First-principles data

formula, space group, system, theory, theoretical min. direct gap [eV], measured
In4 S3 Se1, "P1, no. 1", (001) plane strained biaxially by -1.5%, PBEsol+D3, 1.500, -
Al4 As5 Ga1, "Cm, no. 8", -, PBE0@PBE, 3.021, -
hawleyite (CdS), -, "+3% biaxial strain parallel to (111), zero out-of-plane strain", GW (G₀W₀@PBE), 1.528, "unstrained CdS (sphalerite, F-43m): band gap 2.4 eV"
Cd1 Mg4 O6 Zn1, "Pm, no. 6", (001) plane strained biaxially by +0.5%, PBE0, 4.853, -
Mg3 Se1 Te2, "P-3m1, no. 164", -, AM05, 1.454, -
CuPt-ordered Ga2PAs, "R3m, no. 160", uniaxial strain ε = -2% along [11-20], PBE0@PBE, 2.097, "GaP0.5As0.5 (alloy, F-43m): smallest direct gap 2.04 eV (polycrystal, 1e+17 carriers per cm³, 300 K, electroreflectance)"
S2 Sn1 Zn1, "R-3m, no. 166", -, LDA+U, 0.634, -
Al2 Ga1 N4 Sc1, "P3m1, no. 156", -, HSE03, 3.988, -
Sr2HfSnO6, Fm-3m, at 2 GPa, PBE0@PBE, 6.356, -
orthorhombic MgSiO3 perovskite, -, -, LDA, 5.938, "MgSiO3 (enstatite, Pbca): band gap 8.8 eV (300 K, normal-incidence specular reflectance)"
orthorhombic perovskite BaTiO3, -, -, TPSS, 2.988, "BaTiO3 (P4mm): smallest direct gap 3.05 eV (298 K, optical absorption)"
S1 Se3 W2, "Cm, no. 8", (100) plane strained biaxially by -1.5%, HSE06@PBE, 1.732, -
cubic K2SnBr6, Fm-3m, "+1.5% biaxial strain in the (001) plane, other dimensions held", LDA, 0.880, -
Au1 Br1, -, freestanding sheet, HSEsol, 2.988, -
Ge1 N4 Si1 Sn1, "Pm, no. 6", -, PBE, 1.595, -
Cl1 Tl1, "Cmcm, no. 63", (100) plane strained biaxially by +1%, PBE, 2.268, unstrained Cl1 Tl1 (Pm-3m): smallest direct gap 3.42 eV
GeSiO4, I-4, +2% uniaxial strain along [001], HSE06@PBE, 6.732, -
ZnSiSe3, Cm, -, r2SCAN+rVV10, 0.765, -
La1 Na1 O6 Sn2, "Fm-3m, no. 225", at 2.5 GPa, HSE06@PBE, 3.666, -
Ga1 In1 S2, "P-6m2, no. 187", at 1.5 GPa, LDA, 1.051, -
α-NaS, -, -, r2SCAN, 2.002, -
O5 Sn1 W1, "Cc, no. 9", uniaxial strain ε = -3% along [010], HSE06@PBE, 3.466, -
Ga1 P1, "R-3m, no. 166", (0001) plane strained biaxially by +1.5%, GW (G₀W₀@PBE), 1.708, "unstrained Ga1 P1 (zincblende, F-43m): smallest direct gap 2.78 eV (300 K, at zone centre)"
rock-salt NaF, "Fm-3m, no. 225", -, rSCAN, 6.909, band gap 11.5 eV (approximate)